Task: estimate the HSE06 hybrid DFT result for Ti_Mo in free-standing monolayer 2H-MoS₂ under 4% biaxial tensile strain (remark: such sites, shapes and spins missed their lab check).
Answer: distance from the Ti atom to its nearest neighbour, S (charge 0) 2.45 Å, Bader charge of the Ti atom (charge 0) 1.76 e, net spin moment (charge -1) 1 μB, distance from the Ti atom to its nearest neighbour, S (charge -1) 2.45 Å, Bader charge of the Ti atom (charge -1) 1.75 e and net spin moment (charge -2) 0.0 μB